formula	space group	system	method	K_0 [GPa]
LaMnSbO6	P312, #149	-	PET-OMat-S (machine-learned potential)	135
Sr4CaZn	P4/mmm, #123	-	PET-OMAD-S (machine-learned potential)	16
ordered TiIn0.5Ga0.5	P4/mmm, #123	-	r2SCAN	115
RbCoCrF6	P312	-	PBEsol	39
MgSb2O6	C2/m	-	CHGNet 0.3.0+D3(BJ) (machine-learned potential)	107
ordered MgSn0.5Si0.5N2	I-42m, #121	-	PBEsol	158
RuPt4NiSi4	Amm2, #38	at the lattice parameters of RuPt4NiGe4	r2SCAN	143
Rh5Cu3	Cmmm, #65	-	PBEsol	238